BaMg3SiN4 (space group #2)
functional: DFT (r2SCAN)
enthalpy of formation: -1.07 eV atom⁻¹

double perovskite Sr2ScTaO6 (space group #14)
functional: DD-r2SCANH with spin-orbit coupling
calculated E_gap: 6.02 eV

MnInOsO6 (space group #113)
functional: DFT (r2SCAN)
ρ_calc: 7.70 g/cm³
cohesion energy: 4.97 eV atom⁻¹

V2B2As (space group #65)
functional: DFT (PBE)
volume: 10.5 Å³ per atom

LiBi3O6 (space group #146)
functional: hybrid DFT (HSE06)
calculated E_gap: 3.12 eV

Ba(N3)2 (space group #11)
functional: DFT (r2SCAN)
magnetic moment: 0.00 Bohr magnetons per atom

CuNbS2 (space group R3m)
functional: DFT (PBEsol)
magnetic moment: 0.00 Bohr magnetons per atom

KSmAu4 (space group #216)
functional: DFT (r2SCAN)
remark: 4f moments left out
magnetic moment: 0.00 Bohr magnetons per atom